LDA run on O4SiZr [F-43m] finished: bulk modulus B = 111 GPa; vs observed: O4SiZr (zircon, I41/amd): bulk modulus 227 GPa
r2SCAN+D3(BJ) run on ordered Sb2Se0.5Te2.5 [P1], biaxially strained by -1% in the (010) plane finished: lattice parameter a = 4.195 Å, lattice parameter b = 7.383 Å, c-axis lattice parameter = 10.41 Å, density ρ = 6.370 g/cm3, average distance from each atom to its closest neighbor = 2.954 Å, shortest Se–neighbor distance in the first coordination shell = 2.780 Å
PBE+SOC run on NiW2 intermetallic [Fm-3m] finished: DOS within ~0.2 eV of E_F = 1.201 states/eV per atom
PBEsol run on Mn6PtAl2 [P-62m], at 10 GPa (remark: doubtful) finished: DOS within ~0.2 eV of E_F = 1.126 states/eV per atom
PBEsol run on ordered Ga0.8Al0.2P [I-4] finished: hole effective mass (harmonic mean over directions) = 0.236 m0
r2SCAN run on cristobalite-type BPO4 [I-4] finished: ε(0) = 5
vdW-DF run on AlB3P4 [Imm2] (remark: doubtful: it includes the strain energy of another functional's geometry) finished: formation energy per atom = 0.0 eV atom⁻¹
GFN1-xTB (tight binding) run on WMoS4 [Pm] finished: mean atomic volume = 17 A^3/atom
RPBE run on Mn2OS [P-4m2] finished: computed minimum direct band gap = 1.087 eV
EAM (force field) run on CoNi2Fe intermetallic [I-4m2] finished: bulk modulus B = 160 GPa
PBE run on scandium indium oxide (ScInO3) [R32], biaxially strained by +3% in the (0001) plane finished: mean atomic volume = 13 A^3/atom
LDA run on K5Sr2Sb3 [I4/mmm] finished: mean atomic volume = 38 A^3/atom
HSE06 run on 1T-HfS2 [P-3m1] finished: computed VBM–CBM gap = 1.6 eV; vs observed: band gap 1.96 eV (n-type)
PBEsol run on gadolinium ruthenium germanide (GdRu2Ge2) [I4/mmm], biaxially strained by +1% in the (001) plane finished: out-of-plane strain ε_⊥ for the (001) orientation = -0.966 %
PBE run on barium titanium niobium oxide (Ba2TiNbO6) [P4/mmm] finished: lattice parameter a = 4.076 Å, c-axis lattice parameter = 8.145 Å, density ρ = 6.275 g/cm3, average distance from each atom to its closest neighbor = 2.194 Å, shortest Nb–neighbor distance in the first coordination shell = 2.034 Å, maximum first-shell Nb–neighbour separation r_max = 2.038 Å
AM05 run on Al finished: bulk modulus B = 87 GPa; vs observed: bulk modulus 70 GPa (approximate)